Computed values

Ca₃Y₃P₃TeS₂ [Cm]; DFT-PBEsol; volume per atom: 23.8 Å3/atom